{"formula": "4H-SiC", "sg": "P63mc", "case": "Be on C's site, on the quasi-cubic site of C, net spin 1 μB at charge -1 and 0 μB at charge -2", "xc": "HISS", "remark": "the same atoms are lower as another defect; such barriers missed their lab check, and real ones can be far lower", "classical capture barrier from the configuration-coordinate curves (electron capture at charge -1) [eV]": 0.25, "Marcus capture barrier (electron capture at charge -1) [eV]": 0.23, "Marcus capture barrier (hole capture at charge -2) [eV]": 2.43}
{"formula": "GaN", "case": "hydrogen–germanium defect pair (H_i–Ge_Ga), M_tot = 1 μ_B at q = +1, M_tot = 0 μ_B at q = 0, metastable state at q = 0", "xc": "HSE06", "remark": "one charge is never the lowest (negative U); the pair isn't bound at some charges; such barriers missed their lab check, and real ones can be far lower", "classical capture barrier from the configuration-coordinate curves (electron capture at charge +1) [eV]": 0.00, "Marcus capture barrier (electron capture at charge +1) [eV]": 0.00, "classical capture barrier from the configuration-coordinate curves (hole capture at charge 0) [eV]": 0.97, "Marcus capture barrier (hole capture at charge 0) [eV]": 0.80}
{"formula": "β-Ga2O3", "sg": "C2/m", "case": "vacancy of Ga, on the Ga site with 4 O neighbours at a mean 1.84 Å, net spin 1 μB at charge -2 and 0 μB at charge -3, in a metastable form at charge -2", "xc": "r2SCAN", "remark": "one charge is never the lowest (negative U); such barriers missed their lab check, and real ones can be far lower", "classical capture barrier from the configuration-coordinate curves (electron capture at charge -2) [eV]": 0.14, "Marcus capture barrier (electron capture at charge -2) [eV]": 0.50}
{"formula": "baddeleyite (ZrO2)", "case": "substitutional germanium on the zirconium site (GeZr), total magnetic moment 1 μB for q = -1 and 0 μB for q = -2", "xc": "r2SCAN", "remark": "one charge is never the lowest (negative U); such barriers missed their lab check, and real ones can be far lower", "classical capture barrier from the configuration-coordinate curves (electron capture at charge -1) [eV]": 0.04, "Marcus capture barrier (electron capture at charge -1) [eV]": 0.02}
{"formula": "low quartz (SiO2)", "case": "platinum interstitial (Pt_i), total magnetic moment 1 μB for q = +1 and 0 μB for q = 0", "xc": "r2SCAN", "remark": "such barriers missed their lab check, and real ones can be far lower", "classical capture barrier from the configuration-coordinate curves (electron capture at charge +1) [eV]": 1.95, "Marcus capture barrier (electron capture at charge +1) [eV]": 0.87, "classical capture barrier from the configuration-coordinate curves (hole capture at charge 0) [eV]": 0.35, "Marcus capture barrier (hole capture at charge 0) [eV]": 0.15}
{"formula": "diamond cubic Si", "sg": "Fd-3m", "case": "Pt on Si's site next to interstitial Na, net spin 1 μB at charge 0 and 0 μB at charge -1", "xc": "r2SCAN", "remark": "the spin is unsure; from an extrapolated curve; such barriers missed their lab check, and real ones can be far lower", "classical capture barrier from the configuration-coordinate curves (hole capture at charge -1) [eV]": 0.72}
{"formula": "beta-Si3N4", "sg": "P63/m, #176", "case": "substitutional rhodium on the silicon site (RhSi), total magnetic moment 2 μB for q = -1 and 3 μB for q = -2", "xc": "r2SCAN", "remark": "such barriers missed their lab check, and real ones can be far lower", "classical capture barrier from the configuration-coordinate curves (electron capture at charge -1) [eV]": 0.58, "Marcus capture barrier (electron capture at charge -1) [eV]": 0.63, "Marcus capture barrier (hole capture at charge -2) [eV]": 1.39}
{"formula": "monoclinic HfO2", "case": "substitutional rhodium on the hafnium site (RhHf), total magnetic moment 2 μB for q = +1 and 1 μB for q = 0", "xc": "HISS", "remark": "the spin is unsure; the carrier changes its orbital on the way; the host also self-traps holes; such barriers missed their lab check, and real ones can be far lower", "classical capture barrier from the configuration-coordinate curves (hole capture at charge 0) [eV]": 0.02, "Marcus capture barrier (hole capture at charge 0) [eV]": 0.01}
{"formula": "monoclinic InGaZnO4", "sg": "P2/m, #10", "case": "vacancy–vacancy defect pair (VZn–VO), ordered cations, at the O site with nearest neighbours 2 Ga + 2 Zn (d_avg = 1.99 Å), spin moment 1 μB in the +1 charge state and 0 μB in the 0 charge state", "xc": "HSE06", "remark": "one charge is never the lowest (negative U); the carrier changes its orbital on the way; from an extrapolated curve; such barriers missed their lab check, and real ones can be far lower", "classical capture barrier from the configuration-coordinate curves (hole capture at charge 0) [eV]": 0.02}
{"formula": "zinc-blende SiGe", "sg": "F-43m", "case": "Rh on Si's site, an ordered alloy, net spin 0 μB at charge +1 and 1 μB at charge 0", "xc": "DD-r2SCAN", "remark": "the same atoms are lower as another defect; from an extrapolated curve; such barriers missed their lab check, and real ones can be far lower", "classical capture barrier from the configuration-coordinate curves (electron capture at charge +1) [eV]": 0.55, "classical capture barrier from the configuration-coordinate curves (hole capture at charge 0) [eV]": 0.29}
{"formula": "α-Al2O3", "sg": "R-3c, #167", "case": "aluminum-site vacancy (VAl), total magnetic moment 3 μB for q = +2 and 2 μB for q = +1", "xc": "DD-r2SCAN", "remark": "the same atoms are lower as another defect; from an extrapolated curve; such barriers missed their lab check, and real ones can be far lower", "classical capture barrier from the configuration-coordinate curves (hole capture at charge +1) [eV]": 0.01}
{"formula": "bixbyite In2O3", "sg": "Ia-3", "case": "Cr on In's site, on the In site with 6 O neighbours at a mean 2.19 Å, net spin 2 μB at charge +1 and 3 μB at charge 0, in a metastable form at charge 0", "xc": "HSE06", "remark": "the host also self-traps holes; such barriers missed their lab check, and real ones can be far lower", "classical capture barrier from the configuration-coordinate curves (hole capture at charge 0) [eV]": 0.08, "Marcus capture barrier (hole capture at charge 0) [eV]": 0.05}